First-principles data

When the 3C polytype of SiC (F-43m) with boron substituting for 6.25% of the silicon at a dopant density of 3.0×10²¹ cm⁻³ (neutral dopants on a regular lattice, r2SCAN cell of the dopant-free crystal, SOC off) is calculated with TASK on r²SCAN geometries (remark: not checked against measurements), the EV − EF (undoped host with the same number of holes in jellium) is 0.273 eV.
We ran RPBE//rev-vdW-DF2 on the step in which adsorbed AlI3 and adsorbed ScI3 react to give adsorbed AlI4 and adsorbed ScI2 on Al/Sc-terminated Al3Sc(111) (remark: the barrier may be too low, as DFT didn't follow the whole path; only an estimate, as no saddle converged; the top lies below the separated reactants or products) and found that its E_act vs. separately adsorbed reactants is 1.29 eV.
We ran LAK on r²SCAN geometries on an O atom (of a hydroxyl; neighbours In at 2.25 Å (which has 6 O), In at 2.33 Å (5 O), In at 2.42 Å (6 O); H at 0.988 Å; 0.99 Å from the defect) at interstitial H (charge -1; as a hydroxyl; nearest metals Zn at 2.6 Å, In at 2.8 Å, In at 2.9 Å, In at 3.1 Å and In at 3.1 Å) in amorphous multicomponent oxide with In, Ga and Zn cations in a mole ratio of 5:1:3 (remark: such values missed their lab check; a learned potential made the glass; metals trap two of the electrons, and in HSE06 such forms are almost never as stable as charge +1; includes a lasting rearrangement of the glass) and found that its C_Q (e²qQ/h) of ¹⁷O is -5.09 MHz and its asymmetry parameter of the nuclear quadrupole interaction is 0.68.
We ran RPBE//rev-vdW-DF2 on Al(C2H5)3 adsorbed on the Al-terminated (001) face of θ-CuAl2 after chlorine preadsorption to 8.2 atoms per nm² (periodic surface cell of 1.46 square nanometres) (remark: a rough estimate, and no saddle) and found that its penetration barrier through the adlayer, relative to the gas-phase molecule is 1.35 eV.